First-principles data

intermetallic CoIr2In3 (space group P-3m1)
functional: DFT (r2SCAN)
remark: doubtful
volume per atom: 17 Å^3/atom

intermetallic La3Mg4Lu (space group P4/mmm), +0.75% (001) biaxial strain
functional: DFT (r2SCAN)
volume per atom: 30 Å^3/atom